Simulation summary

compound  symmetry  system  method  remark  result
Na atom occupying an W site in amorphous Ni55W45  -  mean over sites  PBEsol on r2SCAN geometries  not checked against measurements; a learned potential made the glass; only 1 site gave a value; sites were chosen for an easy hop of the host's atom  binding energy with an adjacent tungsten vacancy, positive when binding is favorable 0.55 eV
restructured amorphous SiO2 surface bearing free OH groups following uptake of 2.8 HF per nm²  -  1.45 nm² cell  rev-vdW-DF2//r2SCAN+rVV10  a rebuilt layer, which a real surface needn't reach; one patch of a glass that a learned potential made  E_vac(modified) − E_vac(unmodified), each relative to the potential deep in the slab 0.37 eV
fluorinated monoclinic ZrO2(-111), with 18.0 F per nm²  -  reaction Zr(OiPr)* + F* + iPrOH(g) → Zr(OiPr)2* + HF(g) at a top Zr atom (originally bonded to 6 F; already out on the surface, 6.4 Å from its lattice site), in a rebuilt form of the surface, 1.33 nm² cell  r2SCAN+rVV10  not checked against measurements; includes a rearrangement of the surface; the last uptake includes an O atom's return to its site; the surface has many rebuilt forms, and lower ones may exist; the surface is metastable, as it has a lower form  reaction energy of ligand uptake -0.06 eV
MgO  Fm-3m  Cd on Mg's site, charge +1, spin 1/2, about D2h symmetry, nucleus: Cd with 6 O at 2.14 to 2.22 Å, part of the defect, 2.14 Å from the atom with the most spin  HSE  -  atomic spin population (Voronoi partitioning) 0.124 electrons; net s-electron spin within the atom's projector augmented-wave sphere -0.021 electrons; net p-electron spin within the atom's projector augmented-wave sphere -0.024 electrons; integrated d spin density inside the atomic PAW sphere 0.160 electrons